According to HSEsol, the (11-20) facet of PtPd3 (P-6m2) (4.1 Å thick film) has a calculated VBM–CBM gap of 0.00 eV.
According to HSE06, Ti2NiSi2 (P4/mbm) has a calculated VBM–CBM gap of 0.00 eV.